Computed values

orthorhombic Nb<sub>5</sub>Cu (space group Cmmm)
functional: hybrid DFT (HSE06)
lowest q = 0 optical phonon frequency ν<sub>opt</sub> (minus sign if imaginary): 109.8 cm^-1

orthorhombic CdHg<sub>4</sub>Se<sub>3</sub>Te<sub>2</sub> (space group Imm2), +1.6% biaxial strain parallel to (001), zero out-of-plane strain
functional: SOGGA
computed electronic band gap: 0.00 eV

PtNi2Si4 (space group R-3m), at 3 GPa
functional: BLYP
density of states N(E) averaged over approximately E<sub>F</sub> ± 0.2 eV: 0.297 states/eV per atom

LiInO2 (space group I-42d)
functional: r2SCAN+D3(BJ)
hole effective mass m<sub>h</sub>* harmonically averaged over directions: 0.915 mₑ
largest normal-mode wavenumber at the simulation cell's Brillouin-zone center: 618.4 cm^-1